Calculated properties

At the r²SCAN level, Ta5Nb4V (space group P4/mmm) shows a n(Ta 5d) per atom summed over filled states of 4.0, a mean energy of the filled tantalum 5d states measured from the Fermi level of -1.73 eV, a n(Nb 4d) per atom summed over filled states of 4.3, a mean energy of the filled niobium 4d states measured from the Fermi level of -1.72 eV, a n(V 3d) per atom summed over filled states of 3.8 and a mean energy of the filled vanadium 3d states measured from the Fermi level of -1.62 eV. According to r²SCAN, InTi2ScN (space group P4/mmm, tetragonal) has a n(In 5p) per atom summed over filled states of 2.7, a mean energy of the filled indium 5p states measured from the Fermi level of -2.44 eV, a n(N 2p) per atom summed over filled states of 4.2 and a mean energy of the filled nitrogen 2p states measured from the Fermi level of -5.08 eV. According to r²SCAN, Sc2IrPdGa4 (space group Amm2) has a n(Ga 4s) per atom summed over filled states of 1.1, a mean energy of the filled gallium 4s states measured from the Fermi level of -6.95 eV, a n(Ga 4p) per atom summed over filled states of 2.3 and a mean energy of the filled gallium 4p states measured from the Fermi level of -3.29 eV. At the r²SCAN level, GaIn2Y5 (space group Pbam, orthorhombic) shows a n(Ga 4s) per atom summed over filled states of 1.2, a mean energy of the filled gallium 4s states measured from the Fermi level of -6.21 eV, a n(Ga 4p) per atom summed over filled states of 2.5 and a mean energy of the filled gallium 4p states measured from the Fermi level of -1.59 eV. At the r²SCAN level, PdFe3P4 (space group Pm, monoclinic) shows a n(Fe 3d) per atom summed over filled states of 7.1, a mean energy of the filled iron 3d states measured from the Fermi level of -2.27 eV, a n(Pd 4d) per atom summed over filled states of 9.0, a mean energy of the filled palladium 4d states measured from the Fermi level of -4.80 eV, a n(P 3p) per atom summed over filled states of 3.5 and a mean energy of the filled phosphorus 3p states measured from the Fermi level of -5.20 eV. According to r²SCAN, AlAg (space group Pmmn, orthorhombic) has a n(Ag 4d) per atom summed over filled states of 9.8, a mean energy of the filled silver 4d states measured from the Fermi level of -5.83 eV, a n(Al 3p) per atom summed over filled states of 2.4 and a mean energy of the filled aluminum 3p states measured from the Fermi level of -4.21 eV. According to r²SCAN, RhNi2Sr (space group Pmmn, orthorhombic) has a n(Ni 3d) per atom summed over filled states of 8.9, a mean energy of the filled nickel 3d states measured from the Fermi level of -1.93 eV, a n(Rh 4d) per atom summed over filled states of 8.5 and a mean energy of the filled rhodium 4d states measured from the Fermi level of -2.77 eV. According to r²SCAN, Au2PdMg8 (space group C2/m, monoclinic) has a n(Pd 4d) per atom summed over filled states of 9.7, a mean energy of the filled palladium 4d states measured from the Fermi level of -3.29 eV, a n(Au 5d) per atom summed over filled states of 9.8 and a mean energy of the filled gold 5d states measured from the Fermi level of -5.26 eV. According to r²SCAN, AuTl2F8 (space group C2/m, monoclinic) has a n(Tl 6s) per atom summed over filled states of 0.6, a Tl 6s-band center vs. VBM (occupied states) of -6.73 eV, a n(Tl 6p) per atom summed over filled states of 0.5, a Tl 6p-band center vs. VBM (occupied states) of -4.70 eV, a n(Au 5d) per atom summed over filled states of 9.1 and an Au 5d-band center vs. VBM (occupied states) of -2.64 eV. According to r²SCAN, Ir2Rh (space group P-3m1, trigonal) has a n(Rh 4d) per atom summed over filled states of 8.2, a mean energy of the filled rhodium 4d states measured from the Fermi level of -3.24 eV, a n(Ir 5d) per atom summed over filled states of 7.8 and a mean energy of the filled iridium 5d states measured from the Fermi level of -3.93 eV. According to r2SCAN+rVV10, AgTmSrSe3 (space group P2_1/m, monoclinic) has a n(Ag 4d) per atom summed over filled states of 9.8, an Ag 4d-band center vs. VBM (occupied states) of -4.13 eV, a n(Tm 5d) per atom summed over filled states of 1.9, a n(Se 4p) per atom summed over filled states of 4.9 and a Se 4p-band center vs. VBM (occupied states) of -2.47 eV. At the r2SCAN+rVV10 level, Th5GeSe4 (space group Immm, orthorhombic) shows a n(Th 6d) per atom summed over filled states of 2.8, a mean energy of the filled thorium 6d states measured from the Fermi level of -3.20 eV, a n(Th 5f) per atom summed over filled states of 0.6, a mean energy of the filled thorium 5f states measured from the Fermi level of -1.79 eV, a n(Ge 4s) per atom summed over filled states of 1.2 and a mean energy of the filled germanium 4s states measured from the Fermi level of -8.40 eV. According to r2SCAN+rVV10, Pd2CoCs2S4 (space group Fmmm, orthorhombic) has a n(S 3p) per atom summed over filled states of 4.7 and a S 3p-band center vs. VBM (occupied states) of -3.63 eV. According to r²SCAN, AuPt4La (space group F-43m, cubic) has a n(La 5d) per atom summed over filled states of 2.3, a mean energy of the filled lanthanum 5d states measured from the Fermi level of -3.01 eV, a n(La 4f) per atom summed over filled states of 0.2, a mean energy of the filled lanthanum 4f states measured from the Fermi level of -2.23 eV, a n(Pt 5d) per atom summed over filled states of 8.9 and a mean energy of the filled platinum 5d states measured from the Fermi level of -2.93 eV. According to r²SCAN, Sc8RhZn2 (space group C2/m) has a n(Sc 3d) per atom summed over filled states of 1.9, a mean energy of the filled scandium 3d states measured from the Fermi level of -1.47 eV, a n(Rh 4d) per atom summed over filled states of 8.4, a mean energy of the filled rhodium 4d states measured from the Fermi level of -3.20 eV, a n(Zn 3d) per atom summed over filled states of 9.9 and a mean energy of the filled zinc 3d states measured from the Fermi level of -7.40 eV. According to r²SCAN, FeNbLiSi (space group F-43m, cubic) has a n(Nb 4d) per atom summed over filled states of 4.5, a Nb 4d-band center vs. VBM (occupied states) of -2.39 eV, a n(Fe 3d) per atom summed over filled states of 7.0, a Fe 3d-band center vs. VBM (occupied states) of -1.53 eV, a n(Si 3p) per atom summed over filled states of 3.2 and a Si 3p-band center vs. VBM (occupied states) of -3.46 eV.